Computed values

[Boltzmann transport at a constant relaxation time (r2SCAN's bands fitted to HSE06's, with spin-orbit coupling)] rhombohedral KInO2 (R-3m, #166), temperature: 600, bands: hse06, doping: 21: power factor S²σ at optimal electron doping at 600 K for a relaxation time of 10 fs = 6.6 μW/(cm K²), n-type PF_max (best axis, 600 K, τ = 10 fs) = 7.4 μW/(cm K²), n-type power factor anisotropy at 600 K (best-axis peak over worst-axis value at the same doping) = 1.4, Seebeck coefficient at 600 K and a hole concentration of 10²¹ cm⁻³ in the constant relaxation time approximation = 275 uV/K, conductivity effective mass m*_c at 600 K for a hole concentration of 10²¹ cm⁻³ = 2.76 mₑ, N_v*K* (p = 10²¹ cm⁻³, T = 600 K) = 5.9
[r2SCANh] Bi8Zr3Ti5O28 (P1) (remark: without LO-TO splitting): ω_max(Γ) = 782 1/cm
[r2SCAN] monoclinic Ba3Si4H2 (C2/c, #15): bulk modulus K = 34 GPa
[G₀W₀@r2SCAN] rhombohedral NaMgScTeSe2 (R-3m, #166): computed smallest direct gap from G₀W₀, neglecting the electron–hole interaction = 2.30 eV
[r2SCAN, from the optical spectrum] cubic Ag2WMoO6 (Fm-3m, #225): plasma frequency ω_p of the free electrons = 4.80 eV
[r2SCAN] CsK4Ba (P-3m1): cell volume per atom = 80.8 Å3/atom
[r2SCAN] trigonal HfTa11C6 (P-3m1, #164): cell volume per atom = 13.9 Å3/atom
[rev-vdW-DF2] trigonal WMoSi2P6 (P-3m1, #164): formation energy per atom = -0.32 eV per atom
[r2SCAN] monoclinic BeAs2 (C2/c, #15), (11-1) surface: ionization potential = 4.92 eV
[r2SCAN] cubic PdIn (Pm-3m, #221): room-temperature resistivity = 10.3 μΩ-cm
[r2SCAN] HfVMo (Imma): shear modulus = 53 GPa, E-modulus = 146 GPa
[Boltzmann equation in r2SCAN, with Mo's mass set to 45] MoBO3 (R-3c), temperature: 300, mass of: Mo, mass: 45.0 (remark: without scattering by spins): κ_l,avg (300 K, BTE, r2SCAN, mass of one element modified) = 38.85 W/(m K), maximum directional κ_L at room temperature from the r2SCAN phonon Boltzmann transport equation with one element's mass modified = 39.51 W/(m K), lattice thermal conductivity along the least conductive direction at room temperature (BTE, r2SCAN, one element's atomic mass modified) = 37.52 W/(m K), κ_L,max/κ_L,min at room temperature (r²SCAN, BTE, mass of one element modified) = 1.05, orientationally averaged lattice thermal conductivity κ_l at room temperature with monoisotopic elements and mass substitution on one species (Peierls–Boltzmann equation, r2SCAN) = 40.20 W/(m K), lattice thermal conductivity along the a axis at room temperature from the Boltzmann transport equation in r2SCAN with the atomic mass of one element changed = 39.51 W/(m K)